Calculated properties

Formula	Space group	Case	Functional	Result
RhIr₄	R3̄m	wavelength: 633, thickness: 10	DFT-r2SCAN	yellowness b* -1; chroma C* 1; share of sunlight that a flat surface absorbs 19 %; transmittance of daylight through a film 10 nm thick 9 %; width of the hyperbolic range of photon energy 0.00 eV; contrast of the reflectance between polarisations at 633 nm 0 points
KMgAlAs2	P21/c	-	Boltzmann equation in r2SCAN	share of the lattice thermal conductivity that is tunnelling between modes at 300 K by the Boltzmann equation in r2SCAN 4.91 %; ratio of the lattice thermal conductivity in r2SCAN at 300 K in the best direction to that in the worst 2.9; lattice thermal conductivity in r2SCAN at 300 K in the worst direction 1.90 W/(m K); mean width of the phonons, as a share of their frequency, in r2SCAN at 300 K 1.1 %; mean lattice thermal conductivity at 300 K by the Boltzmann equation in r2SCAN 4.16 W/(m K)
Sc₂HfB₆	R3̄m	-	r2SCAN+rVV10	energy of formation -0.98 eV per atom
Cs2TlAs7	P212121	(112) surface	r2SCAN+rVV10	surface energy 0.26 J/m²
CaMo₂O₇	P2₁	-	r2SCANh	electronic permittivity 2.70; lowest optical vibration at Γ 38 cm⁻¹; highest vibration at Γ, with the longitudinal shift 1031 cm⁻¹
CdBe₄Te₅	I4̄m2	temperature: 300	Boltzmann equation in r2SCAN+rVV10	mean width of the phonons, as a share of their frequency, in r2SCAN with dispersion forces at 300 K 0.7 %; share of the lattice thermal conductivity that is tunnelling between modes at 300 K by the Boltzmann equation in r2SCAN 0.78 %
ordered In₀.₅Ga₀.₅Se	R3m	-	DFT-r2SCAN	volume 28.1 Å³ per atom
Sc₂Ni₂SnTe	P4̄m2	-	r2SCAN+rVV10	net moment 0.00 μB per atom
TiBi	P4/nmm	-	r2SCAN+D4	volume 24.6 Å³ per atom
Sc₆O₅N	P3̄m1	-	DFT-PBEsol	logarithmic mean energy of the phonons that couple 29.8 meV; London penetration depth without defects 44 nm; coherence length without defects 70 nm; spread of the superconducting gap over the Fermi surface 51 %; product of λ and the phonons' mean square energy 820 meV²
HgGa₂Te₂	P6̄m2	-	r2SCAN+rVV10	net moment 0.00 μB per atom
LuZrCdTl₅	Pmmm	-	DFT-r2SCAN	density 11.96 g/cm³; energy above competing phases 47 meV/atom; cohesive energy 2.78 eV/atom; states at Fermi level 0.39 per eV per atom